DFT results

Task: estimate the r2SCAN result for InP₄N₇ (space group Pmn2₁) (temp. 600 K).
Answer: cubic forces at classical thermal displacements percent of harmonic 16, four phonon percent of heat carrying phonons scattering 15 and tunnelling percent of conductivity 17

Q: What does r²SCAN+rVV10 give for Ba2SnBiAs (space group P21/m) (at 300 K)?
A: The cubic forces at classical thermal displacements percent of harmonic is 22, the four phonon percent of heat carrying phonons scattering is 20 and the tunnelling percent of conductivity is 18.

Q: What does HSE06+SOC give for p-type carriers in CdAlSbSe (space group R3m)?
A: The Seebeck coefficient at 900 K (doping 1e+18 per cm³) is 547 μV/K, the Seebeck coefficient at 900 K (doping 1e+19 per cm³) is 354 μV/K, the Seebeck coefficient at 900 K (doping 1e+20 per cm³) is 182 μV/K and the Seebeck coefficient at 900 K (doping 1e+21 per cm³) is 76 μV/K.

Q: What does r²SCAN+rVV10 give for BaAl2S4 (space group Cccm)?
A: The rms displacement at 298 K (S, a) is 0.096 Å, the rms displacement at 298 K (S, b) is 0.111 Å and the rms displacement at 298 K (S, c) is 0.111 Å.